| Formula | Space group | Functional | Remark | Result |
|---|---|---|---|---|
| NbCs2Br2Cl4 | I4/mmm | r2SCAN+rVV10 | - | calculated minimum vertical gap between the valence and conduction bands 0.26 eV |
| YPrTl2Se4 | P2/m | hybrid DFT (HSE06) | 4f levels left out | calculated minimum vertical gap between the valence and conduction bands 1.76 eV; calculated band gap with SOC 1.57 eV; calculated minimum direct band gap with spin-orbit coupling 1.72 eV |
| FeIn2TeO8 | Cmmm | hybrid DFT (HSE06) | - | calculated minimum vertical gap between the valence and conduction bands 1.14 eV |
| LiNiF4 | P21/c | hybrid DFT (HSE06) | - | calculated minimum vertical gap between the valence and conduction bands 3.18 eV |
| PaHg3Se2Br6 | C2/m | hybrid DFT (HSE06) | - | calculated minimum vertical gap between the valence and conduction bands 0.83 eV; calculated band gap with SOC 0.62 eV |
| VNa2RbO4 | I-42m | hybrid DFT (HSE06) | - | calculated minimum vertical gap between the valence and conduction bands 5.52 eV; calculated band gap with SOC 5.49 eV |
| ScLiSeS | R3m | hybrid DFT (HSE06) | - | calculated minimum vertical gap between the valence and conduction bands 3.16 eV; calculated band gap with SOC 1.99 eV; calculated minimum direct band gap with spin-orbit coupling 3.04 eV |
| Pa2S5 | C2/c | hybrid DFT (HSE06) | - | calculated minimum vertical gap between the valence and conduction bands 1.06 eV; calculated band gap with SOC 0.94 eV; calculated minimum direct band gap with spin-orbit coupling 0.94 eV |
| HfV4S8 | P63/mmc | DFT (r2SCAN) | - | calculated minimum vertical gap between the valence and conduction bands 0.46 eV; calculated band gap with SOC 0.37 eV |
| Li2KSb3S6 | C2/m | hybrid DFT (HSE06) | - | calculated minimum vertical gap between the valence and conduction bands 1.57 eV; calculated band gap with SOC 1.09 eV; calculated minimum direct band gap with spin-orbit coupling 1.52 eV |
| Ti7LiCs3O16 | P1 | hybrid DFT (HSE06) | - | calculated minimum vertical gap between the valence and conduction bands 4.60 eV; calculated band gap with SOC 4.55 eV |
| Ba2MnHfTe5 | Cmc21 | r2SCAN+rVV10 | - | calculated minimum vertical gap between the valence and conduction bands 0.56 eV; calculated band gap with SOC 0.30 eV |
| V10Mg9O24 | P-1 | hybrid DFT (HSE06) | - | calculated minimum vertical gap between the valence and conduction bands 2.28 eV |
| Zr2Li6O7 | C2/c | hybrid DFT (HSE06) | - | calculated minimum vertical gap between the valence and conduction bands 5.75 eV; calculated band gap with SOC 5.71 eV |
| RbKZrF6 | P-31c | hybrid DFT (HSE06) | - | calculated minimum vertical gap between the valence and conduction bands 9.05 eV; calculated band gap with SOC 9.04 eV |
| In10Pb6S21 | C2/m | hybrid DFT (HSE06) | - | calculated minimum vertical gap between the valence and conduction bands 1.81 eV; calculated band gap with SOC 1.61 eV; calculated minimum direct band gap with spin-orbit coupling 1.69 eV |
| C4H4BrCuO4PS | P21/c | hybrid DFT (HSE06) | - | calculated minimum vertical gap between the valence and conduction bands 3.30 eV |
| TcK6F12 | P-1 | hybrid DFT (HSE06) | - | calculated minimum vertical gap between the valence and conduction bands 1.49 eV |
| FeInB2O6 | R-3 | hybrid DFT (HSE06) | - | calculated minimum vertical gap between the valence and conduction bands 3.72 eV |
| InCoTlCl6 | C2 | hybrid DFT (HSE06) | - | calculated minimum vertical gap between the valence and conduction bands 3.78 eV; calculated band gap with SOC 3.74 eV |
| ZrPbCa2O6 | R3 | hybrid DFT (HSE06) | - | calculated minimum vertical gap between the valence and conduction bands 4.15 eV; calculated band gap with SOC 4.01 eV; calculated minimum direct band gap with spin-orbit coupling 4.17 eV |
| V3O2F6 | P-1 | hybrid DFT (HSE06) | - | calculated minimum vertical gap between the valence and conduction bands 2.25 eV |
| C14H12F12I2N2 | P-1 | hybrid DFT (HSE06) | - | calculated minimum vertical gap between the valence and conduction bands 5.12 eV; calculated band gap with SOC 4.95 eV; calculated minimum direct band gap with spin-orbit coupling 4.99 eV |
| InRbFr2F6 | Fm-3m | hybrid DFT (HSE06) | - | calculated minimum vertical gap between the valence and conduction bands 7.64 eV; calculated band gap with SOC 7.27 eV; calculated minimum direct band gap with spin-orbit coupling 7.41 eV |
| LuKCs2I6 | Fm-3m | hybrid DFT (HSE06) | - | calculated minimum vertical gap between the valence and conduction bands 4.55 eV; calculated band gap with SOC 4.30 eV; calculated minimum direct band gap with spin-orbit coupling 4.30 eV |
| C14H12Cl3N5Os | C2/c | r2SCAN+rVV10 | - | calculated minimum vertical gap between the valence and conduction bands 1.97 eV; calculated band gap with SOC 1.92 eV |
| CoC2O4·2H2O | C2/c | hybrid DFT (HSE06) | - | calculated minimum vertical gap between the valence and conduction bands 4.09 eV |
| V4Cu4SrBaO16 | I-42d | hybrid DFT (HSE06) | - | calculated minimum vertical gap between the valence and conduction bands 3.57 eV |
| V2UTl2S6 | C2/m | hybrid DFT (HSE06) | - | calculated minimum vertical gap between the valence and conduction bands 0.86 eV |
| ScCrB2O6 | R-3 | hybrid DFT (HSE06) | - | calculated minimum vertical gap between the valence and conduction bands 4.79 eV |
| CH3I | Pnma | hybrid DFT (HSE06) | - | calculated minimum vertical gap between the valence and conduction bands 4.52 eV; calculated band gap with SOC 4.32 eV; calculated minimum direct band gap with spin-orbit coupling 4.35 eV |
| HfMnMg2O6 | R3 | r2SCAN+U | - | calculated minimum vertical gap between the valence and conduction bands 2.57 eV; calculated band gap with SOC 2.48 eV |